Simulation summary

formula  functional  remark  result
amorphous Zr38Nb33Hf29 oxide  r²SCAN+rVV10  a learned potential made the glass  density ρ 6.24 g/cm^3
amorphous Ga52Zn34Sn14 oxide  r²SCAN+rVV10  a learned potential made the glass  density ρ 5.724 g/cm^3; Young's modulus 112.387 GPa; mean cation coordination number 4.740; bond length (mean) 1.957 angstrom; ΔE_form -1.839 eV atom⁻¹
amorphous As43S57  r²SCAN+rVV10  a learned potential made the glass  density ρ 3.12 g/cm^3
amorphous Si77Ge18Al5 oxide  r²SCAN+rVV10  a learned potential made the glass  density ρ 2.542 g/cm^3; Young's modulus 67.832 GPa; mean cation coordination number 4.020; bond length (mean) 1.650 angstrom; ΔE_form -2.746 eV atom⁻¹